DFT results

Compound; Symmetry; Case; Theory; Remark; Result
monoclinic zirconium oxide; -; C-Sr pair (CO–SrZr), charge +1, spin 1/2, on the O site with 3 Zr at a mean 2.09 Å, about C1 symmetry, nucleus: Zr with 6 O at 2.00 to 2.30 Å and 1 C at 2.43 Å, 2.43 Å from the atom with the most spin; DD-PBE0 on HSE06 geometries; this charge is never the stable one; "⁹¹Zr quadrupole coupling constant CQ -51.0 MHz; site spin magnetisation (Voronoi-cell integration) 0.067 electrons"
ordered Hf0.5Zr0.5O2; Pc; La-Sc pair (LaZr–ScHf), polar orthorhombic phase, Hf and Zr in alternate (001) planes, charge -1, spin 1/2, about C1 symmetry, nucleus: Zr with 7 O at 2.03 to 2.28 Å, 2.09 Å from the atom with the most spin; HSE06 hybrid DFT; this charge is never the stable one; "⁹¹Zr quadrupole coupling constant CQ 38.1 MHz; EFG asymmetry parameter η 0.51; site spin magnetisation (Voronoi-cell integration) -0.016 electrons; l = 0 projected spin population in the atom's PAW sphere -0.003 electrons; atomic p spin population ρp (PAW sphere) -0.001 electrons; d-projected spin magnetization within the atom's PAW sphere -0.012 electrons"